First-principles data

Compound, Symmetry, Method, Percent a-axis strain at 1% volumetric strain, Percent change in lattice parameter c per 1% change in volume
Mg3ZnO4, P4/mmm, DFT (r2SCAN), 0.34, 0.33
Na5Gd4Si4O16F, I-4, DFT (r2SCAN), 0.36, 0.29
SrAgF4, "I4/mcm, #140", DFT (r2SCAN), 0.39, 0.22
Cs3Ba4(CO3)3F5, "P63mc, #186", DFT (r2SCAN), 0.38, 0.23